DFT results

HSE06 predicts that a native Si interstitial in β-Si3N4 (charge +3, spin 1/2, about Cs symmetry, nucleus: N with 3 Si at 1.74 to 1.76 Å, 1.74 Å from the atom with the most spin) has a ¹⁴N Fermi contact hyperfine constant of 10.6 MHz, a nitrogen-14 anisotropic hyperfine parameter (A∥ − a)/2 of 8.27 MHz, a ¹⁴N nuclear quadrupole coupling constant of -1.70 MHz, a nuclear quadrupole coupling asymmetry η of 0.20, a ∫(ρ↑ − ρ↓) dV over the atom's Voronoi cell of 0.143 electrons and a spin-up minus spin-down s occupation in the atom's PAW sphere of 0.006 electrons. r²SCAN+rVV10 gives a (100)-cut slab of θ-Al2O3 (C2/m) with 4 cationic layers and vacuum on both sides (indexed on a 11.8 × 2.9 × 5.6 Å cell, bare) (remark: not checked against measurements) a mean cation q_Bader (cation layer 1 from the surface, two-face average) of 2.50 e and a mean cation q_Bader (cation layer 2 from the surface, two-face average) of 2.51 e.